DFT results

gaseous Ti(C4H9Se)2(C5H5)2 (C4H9Se has SMILES CC(C)(C)[Se-]), from the crystal with space group C2/c, 2 formula units per primitive cell, an ordered model of a disordered crystal; rev-vdW-DF2; magnitude of the molecular dipole 1.77 D; lowest harmonic vibrational frequency 35 cm⁻¹; average Ti–Se bond length 2.545 angstrom; average Ti–C bond length 2.399 angstrom
calcium-doped Hf0.5Zr0.5O2 in the polar Pca2_1 phase, Ca on 3.12% of cation sites with compensating V_O on 1.56% of O sites, (111) film at 0% biaxial strain, one quasi-random Zr16Hf15CaO63 cell, single domain, axis 1 the long one and 3 along the polarization as counted from fluorite; PBEsol (remark: not checked against measurements); 33 component of the piezoelectric stress tensor e -1.28 C/m²; 31 component of the piezoelectric stress tensor e -1.23 C/m²; 32 component of the piezoelectric stress tensor e -1.51 C/m²; 15 component of the piezoelectric stress tensor e -0.19 C/m²; 24 component of the piezoelectric stress tensor e 0.69 C/m²
hydroxylated m-HfO2(-111) with terminal and bridging OH coverages of 2.3 and 2.3 nm⁻², surface Hf atom (bonded to 6 O, and to O of the adsorbate; 1.5 Å below the adsorbate-free surface's top heavy atom) beside the adsorbed product of the step O-H* + Hf(MeCp)2Me(OMe) → O-Hf(MeCp)2(OMe)* + CH4, coverage 0.76 per nm²; HSE06 ΔSCF on r2SCAN+rVV10 geometries (remark: its lab check passed, but had no case like this; the product may have lower forms; less sure for a transition metal in a compound); ΔEB(Hf 4f7/2) relative to the substrate line 0.20 eV
2H-aluminum nitride, P-on-N substitution (P_{N}), charge 0, atom: Al with 3 N at 1.87 to 1.88 Å and 1 P at 2.18 Å, 2.2 Å from the defect; HSE06 ΔSCF on r2SCAN geometries (remark: such values missed their lab check, which had only other elements); Al 2p core-level binding energy shift from the defect-free crystal -0.48 eV